First-principles data

Calculations on the entrance-channel complex of the gas-phase Hf(OH)<sub>3</sub>Cl + H<sub>2</sub>O → Hf(OH)<sub>4</sub> + HCl protolysis (singlet) with ωB97X-D3(BJ) yield a Hf-Cl bond length (bond that breaks during the reaction) of 2.42 Å, a bond order (Mayer) of the Hf–Cl bond broken on going from reactants to products of 0.91, a H-O bond length (bond that breaks during the reaction) of 0.97 Å, a bond order (Mayer) of the H–O bond broken on going from reactants to products of 0.95, a r(Hf–O) for the bond made in the reaction of 2.40 Å and a Hf-O MBO (bond formed on reaction) of 0.31.